{"compound": "α-cristobalite SiO2", "space_group": "P41212", "method": "PET-OMat-S (machine-learned potential)", "E − E(C2221) [meV/atom]": 0.27}